With GGA-PBE, we obtain for the YAl2N3 (10-10) surface (space group P-3m1) (t_film = 13.4 Å) a surface energy per unit area of 1.94 J m-2.
Calculations on the (111) surface of fluorite-type CoSi2 (space group Fm-3m) (12.4 Å film) with PET-OMat-S (machine-learned potential) yield a surface energy per unit area of 1.28 J m-2.